Calculated properties

1. amorphous oxide of Ga and Zn in the atomic ratio 1:1, O atom (neighbours Ga at 1.84 Å (which has 4 O), Ga at 1.89 Å (4 O), Zn at 2.03 Å (4 O)), defect-free, quenched sample 8, 1 eV broadening, energy scale calibrated to ZnO's measured peak: r²SCAN with a full core hole (remark: such values missed their lab check; a learned potential made the glass) onset energy of the oxygen K-edge NEXAFS spectrum at the 0.25 Mb level 532.59 eV, E_centroid (O K-edge XAS, 528–548 eV) 538.58 eV, oxygen K-edge absorption peak energy (1st of 3 peaks) 534.6 eV, position of the 2nd of 3 oxygen K-edge absorption peaks 537.5 eV, O K-edge absorption peak energy (3rd of 3 peaks) 542.4 eV
2. amorphous oxide of Ga and Zn in the atomic ratio 2:1, O atom (of a hydroxyl; neighbours Ga at 1.92 Å (which has 4 O), Zn at 2.01 Å (4 O), Zn at 2.18 Å (4 O); H at 0.985 Å; 0.98 Å from the defect) at interstitial H (charge +1; as a hydroxyl; nearest metals Ga at 2.4 Å, Zn at 2.5 Å, Ga at 2.7 Å, Ga at 2.8 Å and Zn at 2.8 Å), 1 eV broadening, energy scale calibrated to ZnO's measured peak: r²SCAN with half a core hole (remark: such values missed their lab check; a learned potential made the glass) onset energy of the oxygen K-edge NEXAFS spectrum at the 0.25 Mb level 534.53 eV, E_centroid (O K-edge XAS, 528–548 eV) 540.54 eV, oxygen K-edge absorption peak energy (1st of 2 peaks) 539.3 eV, position of the 2nd of 2 oxygen K-edge absorption peaks 541.7 eV
3. amorphous In-Ga oxide (In:Ga = 1:5), O atom (neighbours Ga at 1.82 Å (which has 4 O), Ga at 1.90 Å (5 O), Ga at 1.92 Å (5 O)), defect-free, quenched sample 8, 1 eV broadening, energy scale calibrated to ZnO's measured peak: r²SCAN with a full core hole (remark: such values missed their lab check; a learned potential made the glass) onset energy of the oxygen K-edge NEXAFS spectrum at the 0.25 Mb level 532.82 eV, E_centroid (O K-edge XAS, 528–548 eV) 539.14 eV, oxygen K-edge absorption peak energy (1st of 2 peaks) 534.8 eV, position of the 2nd of 2 oxygen K-edge absorption peaks 538.2 eV
4. amorphous oxide of Ga and Zn in the atomic ratio 5:1, O atom (neighbours Ga at 1.89 Å (which has 4 O), Ga at 1.91 Å (5 O), Ga at 2.05 Å (5 O); 2.55 Å from the defect) at an O vacancy (charge +2; the missing O was bonded to 3 Ga and 1 Zn; nearest metals Ga at 1.9 Å, Ga at 2.3 Å, Zn at 2.5 Å, Ga at 2.8 Å and Ga at 3.0 Å), 1 eV broadening, energy scale calibrated to ZnO's measured peak: r²SCAN with half a core hole (remark: such values missed their lab check; a learned potential made the glass; includes a lasting rearrangement of the glass) onset energy of the oxygen K-edge NEXAFS spectrum at the 0.25 Mb level 532.69 eV, E_centroid (O K-edge XAS, 528–548 eV) 538.77 eV, O K-edge absorption peak energy (single peak) 534.8 eV
5. amorphous oxide of Ga and Zn in the atomic ratio 1:2, O atom (neighbours Zn at 1.90 Å (which has 4 O), Zn at 1.93 Å (4 O), Zn at 1.98 Å (4 O), Zn at 2.08 Å (4 O)), defect-free, quenched sample 7, rearranged to a lower form, 1 eV broadening, energy scale calibrated to ZnO's measured peak: LAK with a full core hole on r²SCAN geometries (remark: such values missed their lab check; a learned potential made the glass) onset energy of the oxygen K-edge NEXAFS spectrum at the 0.25 Mb level 531.82 eV, E_centroid (O K-edge XAS, 528–548 eV) 538.80 eV, oxygen K-edge absorption peak energy (1st of 4 peaks) 534.4 eV, position of the 2nd of 4 oxygen K-edge absorption peaks 537.5 eV, O K-edge absorption peak energy (3rd of 4 peaks) 544.4 eV, O K-edge XANES peak energy (peak 4 of 4) 547.1 eV
6. amorphous mixed oxide of indium, gallium and zinc in the atomic proportions 3:1:1, O atom (neighbours Zn at 1.89 Å (which has 4 O), In at 2.03 Å (5 O), In at 2.12 Å (5 O)), defect-free, quenched sample 5, 1 eV broadening, energy scale calibrated to ZnO's measured peak: r²SCAN with a full core hole (remark: such values missed their lab check; a learned potential made the glass) onset energy of the oxygen K-edge NEXAFS spectrum at the 0.25 Mb level 531.24 eV, E_centroid (O K-edge XAS, 528–548 eV) 538.43 eV, oxygen K-edge absorption peak energy (1st of 3 peaks) 532.8 eV, position of the 2nd of 3 oxygen K-edge absorption peaks 535.0 eV, O K-edge absorption peak energy (3rd of 3 peaks) 537.5 eV